(001) orthorhombic CoGa₂ surface in Cmcm, 17.2 Å thick film / r²SCAN+rVV10 / electron work function 4.36 eV
(100) tetragonal SrZn₂Ge₂ surface in P4/nmm, 6.5 Å thick film / LDA / electron work function 4.19 eV
(111) cubic Pd₃Ag surface in Pm3̄m, 11.3 Å thick film / r²SCAN / electron work function 5.05 eV
monoclinic NbW₂S₅Te in Cm, 2D sheet, N = 2 layers / r²SCAN+D3(BJ) (remark: doubtful) / electron work function 5.35 eV
(110) tetragonal Ta₂Nb₂CrN₅ surface in I4mm, 6.5 Å thick film / GGA-PBEsol (remark: not the ground state; doubtful: the cell's symmetry or starting geometry may have kept it from a lower structure) / electron work function 3.14 eV
(100) tetragonal Ti₆C₂N surface in P4₂/mnm, 9.9 Å thick film / LDA / electron work function 2.74 eV
(001) cubic SrPtGe surface in P2₁3, 6.6 Å thick film / r²SCAN / electron work function 3.33 eV
Sc₆SiSe₅, slab model of the (010) surface, parent-cubic {110} orientation, with a thickness of about 12 Å / MS-PBEl / electron work function 2.77 eV
(110) L21 ZrPd₂In surface, 4.6 Å thick film / LDA / electron work function 4.23 eV
trigonal HfSeTe in P3̄m1, 2D sheet, N = 3 layers / rev-vdW-DF2 (remark: doubtful) / electron work function 4.92 eV
(112̄0) rhombohedral Ni₃AuSn₆ surface in R3̄m, 6.4 Å thick film / r²SCAN+rVV10 / electron work function 4.56 eV
(110) orthorhombic BaSrAl₂ surface in Cmcm, 8.8 Å thick film / r²SCAN / electron work function 2.72 eV
(110) tetragonal Ru₃CoNiAl₅ surface in P4mm, 8.3 Å thick film / GGA-PBEsol / electron work function 4.83 eV
(110) tetragonal Pt₅PdCu₄ surface in P4/mmm, 7.7 Å thick film / HISS / electron work function 5.21 eV
(112̄0) rhombohedral La₄Te₃S surface in R3̄m, 4.4 Å thick film / r²SCAN+rVV10 / electron work function 2.78 eV
(112̄0) hexagonal LaZnAsN surface in P6₃mc, 8.0 Å thick film / r²SCAN / electron work function 4.12 eV
NbWGe2Si2 in C2/m, (100) surface, 8.1 Å film / r²SCAN / electron work function 4.34 eV
SrTiNiAs2 in I-4m2, (100) surface, 7.9 Å film / GGA-PBEsol / electron work function 3.39 eV
(110) tetragonal VW₂GeSi₅ surface in I4mm, 6.8 Å thick film / HSE / electron work function 4.30 eV
Ti₅In₄, slab model of the (110) surface, thickness ≈ 7 Å / GGA-PBEsol / electron work function 4.33 eV
rhombohedral InSb₂Se in R3m, 2D sheet, N = 3 layers / r²SCAN+D3(BJ) (remark: doubtful) / electron work function 5.39 eV
(110) tetragonal WPd₅Cu₄ surface in P4/mmm, 7.9 Å thick film / r²SCAN / electron work function 4.84 eV
W8Mo in I4/mmm, (110) surface, 6.7 Å film / r²SCAN / electron work function 4.95 eV
Pd2AgSn in Fm-3m, (110) surface, 9.0 Å film / LDA / electron work function 5.02 eV
(010) monoclinic VHf₂NbC₄ surface in C2/m, 6.3 Å thick film / HSEsol / electron work function 3.56 eV
(110) CsCl-type VTc surface, 8.5 Å thick film / HSE / electron work function 4.83 eV
(0001) hexagonal Ti₃AsSe₃ surface in P6₃/m, 8.8 Å thick film / r²SCAN+rVV10 / electron work function 4.54 eV
Co4Ni3 in P63/m, (0001) surface, 4.0 Å film / r²SCAN / electron work function 4.93 eV
PdNi₄, slab model of the (100) surface, slab thickness ca. 7 Å, Miller indices {211} in the underlying cubic lattice, Fe substitution at the outermost Ni positions / GGA-PBEsol / electron work function 4.45 eV
CePdAl3 in I4mm, (100) surface, 10.6 Å film / r²SCAN+D3(BJ) / electron work function 4.09 eV
ZrSnTe4 in Imma, (110) surface, 14.0 Å film / HSEsol (remark: doubtful: this k-mesh is coarse for a metal) / electron work function 5.63 eV
BaPdSi3 in I4mm, (100) surface, 6.6 Å film / GGA-PBEsol / electron work function 3.66 eV